1. silicon-I, substitutional Co dopant (Co_Si), 1 in every 32 substituted: r²SCAN net spin magnetic moment per cell 1 μ_B, largest single-site spin moment (m_max) 0.942 μ_B
2. CuCoCa2N2 (space group Pmmm, #47), neutral N monovacancy (V_N) (next to 2 Co), 24-atom supercell: r²SCAN (remark: doubtful) net spin magnetic moment per cell 0.002 μ_B, largest single-site spin moment (m_max) 1.739 μ_B
3. Lu2C3N6 (space group R32), Ge substituting for N, 1 in 18: vdW-DF2 net spin magnetic moment per cell 1.002 μ_B, largest single-site spin moment (m_max) 0.220 μ_B
4. magnesium orthogermanate (space group Fd-3m, #227), H dopant on an O site (H_O), 1 in every 32 substituted: SCAN net spin magnetic moment per cell 1 μ_B, largest single-site spin moment (m_max) 0.329 μ_B
5. In4Se3S, Sb substituting for Se (site 3 of 3) in a sheet, 1 in 12: GGA-PBEsol net spin magnetic moment per cell 1 μ_B, largest single-site spin moment (m_max) 0.228 μ_B
6. paratellurite (tellurium dioxide), Bi dopant on a Te site (Bi_Te), 1 in every 8 substituted: r²SCAN net spin magnetic moment per cell 1 μ_B, largest single-site spin moment (m_max) 0.070 μ_B
7. α-gallium nitride, vanadium dopant on a Ga site, 1 in every 24 substituted: r²SCAN net spin magnetic moment per cell 2 μ_B
8. SnPbS2 (space group P2_1/c, #14), Al dopant on a Pb site (Al_Pb), 1 in every 8 substituted: rVV10 (remark: doubtful) net spin magnetic moment per cell 0.319 μ_B, largest single-site spin moment (m_max) 0.068 μ_B
9. ScAgH4Cr2O10 (space group P-1, #2), Nb dopant on a Cr site (Nb_Cr), 1 in every 6 substituted: r²SCAN+rVV10 net spin magnetic moment per cell 1 μ_B, largest single-site spin moment (m_max) 0.460 μ_B
10. Al5InP2As4 (space group P3m1, #156), neutral In monovacancy (V_In), 48-atom supercell: r²SCAN (remark: doubtful: the moment doesn't fit the electron count, so bands are partly filled on this k-mesh) net spin magnetic moment per cell 1.223 μ_B, largest single-site spin moment (m_max) 0.333 μ_B
11. HfSn3O8 (space group Cm), neutral Sn vacancy (site 3 of 3), 36-atom cell: GGA-PBEsol net spin magnetic moment per cell 4 μ_B, largest single-site spin moment (m_max) 0.658 μ_B
12. calcium metavanadate (space group C2/m, #12), Ta dopant on a Ca site (Ta_Ca), 25% Ta doping: DD-r²SCANH net spin magnetic moment per cell 3 μ_B, largest single-site spin moment (m_max) 0.765 μ_B
13. Nb6Mg3O11 (space group P-3m1, #164), vanadium dopant on a Mg site (4-fold site), 1 in every 6 substituted: TM (remark: doubtful: the moment doesn't fit the electron count, so bands are partly filled on this k-mesh) net spin magnetic moment per cell 1.884 μ_B, largest single-site spin moment (m_max) 1.770 μ_B
14. Ti3NbN4 (space group Pm-3m), Fe substituting for Ti, 1 in 12: HISS (remark: doubtful) net spin magnetic moment per cell 3.548 μ_B
15. lithium niobate (space group Pm, #6), F dopant on an O site (F_O) (2-fold site), 1 in every 18 substituted: AM05 (remark: doubtful) net spin magnetic moment per cell 0.182 μ_B, largest single-site spin moment (m_max) 0.028 μ_B
16. ordered Mg0.25Zn0.75Se (space group P-43m, #215), neutral Mg monovacancy (V_Mg), 32-atom supercell: DFT-LDA (remark: doubtful: the moment doesn't fit the electron count, so bands are partly filled on this k-mesh) net spin magnetic moment per cell 0.809 μ_B, largest single-site spin moment (m_max) 0.128 μ_B
17. chalcopyrite copper indium telluride, Bi dopant on a Te site (Bi_Te), 1 in every 16 substituted: DD-r²SCANH (remark: doubtful) net spin magnetic moment per cell 1 μ_B
18. Ti2Si3C5 (space group I-4m2), B substituting for C (next to 2 Si and 2 Ti), 1 in 25: GGA-PBEsol net spin magnetic moment per cell 1 μ_B, largest single-site spin moment (m_max) 0.251 μ_B
19. MoCaSiO5 (space group C2/c, #15), Al dopant on a Si site (Al_Si), 1 in every 4 substituted: r²SCAN+D3(BJ)-ATM net spin magnetic moment per cell 7 μ_B, largest single-site spin moment (m_max) 1.087 μ_B
20. trirutile Bi2MgO6, Cr dopant on a Mg site (Cr_Mg), 1 in every 4 substituted: PBEsol+SOC (remark: doubtful: the moment doesn't fit the electron count, so bands are partly filled on this k-mesh) net spin magnetic moment per cell 3.122 μ_B, largest single-site spin moment (m_max) 2.612 μ_B, largest single-atom μ_orb (magnitude) 0.070 μ_B
21. ReCoSr2O6 (space group P2_1/c, #14), neutral Co-on-Sr antisite defect (Co_Sr), 40-atom supercell: GGA-PBEsol (remark: not the ground state) net spin magnetic moment per cell 11 μ_B, largest single-site spin moment (m_max) 2.312 μ_B
22. CoWTi2 (space group P4/mmm, #123), neutral Co monovacancy (V_Co), 32-atom supercell: r²SCAN+rVV10 (remark: doubtful) net spin magnetic moment per cell 1.372 μ_B
23. CuPdRbF5 (space group Imma, #74), neutral Pd-on-Cu antisite defect (Pd_Cu), 32-atom supercell: HISS net spin magnetic moment per cell 1 μ_B, largest single-site spin moment (m_max) 1.589 μ_B
24. PbBiO2F (space group P21/m), In substituting for Pb, 1 in 6: optPBE-vdW net spin magnetic moment per cell 0.999 μ_B, largest single-site spin moment (m_max) 0.294 μ_B
25. ordered BaSe0.5Te0.5 (space group P4/mmm, #123), neutral Te monovacancy (V_Te), 32-atom supercell: GGA-PBEsol (remark: doubtful: the moment doesn't fit the electron count, so bands are partly filled on this k-mesh) net spin magnetic moment per cell 1.466 μ_B, largest single-site spin moment (m_max) 0.040 μ_B
26. CaF2 (space group Fm-3m), Ce substituting for Ca, 1 in 8: r²SCAN net spin magnetic moment per cell 1.926 μ_B, largest single-site spin moment (m_max) 1.452 μ_B
27. IrVO5 (space group C2/c, #15), neutral vanadium monovacancy (v_V), 28-atom supercell: HSE12s net spin magnetic moment per cell 3 μ_B, largest single-site spin moment (m_max) 0.979 μ_B
28. NiTa3S6 (space group P6_322, #182), Mn dopant on a Ni site (Mn_Ni), 1 in every 4 substituted: vdW-DF2 (remark: doubtful: the result may owe much to the strain of another method's geometry) net spin magnetic moment per cell 4.253 μ_B, largest single-site spin moment (m_max) 0.776 μ_B
29. Sr2Sb (space group I4/mmm), Ga substituting for Sb, 1 in 10: r²SCAN net spin magnetic moment per cell 2 μ_B, largest single-site spin moment (m_max) 0.507 μ_B
30. NiRb2Cl5 (space group I4mm, #107), S dopant on a Cl site (S_Cl) (site 2 of 2), 1 in every 20 substituted: r²SCAN+rVV10 net spin magnetic moment per cell 5 μ_B, largest single-site spin moment (m_max) 0.850 μ_B
31. mercuric bromide (space group P-3m1, #164), neutral Cu interstitial defect (Cu_i), 27-atom supercell: vdW-DF (remark: doubtful: the moment doesn't fit the electron count, so bands are partly filled on this k-mesh) net spin magnetic moment per cell 0.750 μ_B, largest single-site spin moment (m_max) 0.244 μ_B
32. Al6PAs5 (space group C222, #21), neutral As monovacancy (V_As) (site 3 of 3), 48-atom supercell: GGA-PBEsol (remark: doubtful: the moment doesn't fit the electron count, so bands are partly filled on this k-mesh) net spin magnetic moment per cell 0.750 μ_B, largest single-site spin moment (m_max) 0.046 μ_B